First-principles data

Formula & Symmetry & System & Method & Conduction band minimum below the vacuum level [eV] \\
\hline
LaYCu$_2$O$_4$ (11$\bar{2}$0) & P$\bar{3}$m1 & 9.2 Å film & vdW-DF3-opt2 & 2.11 \\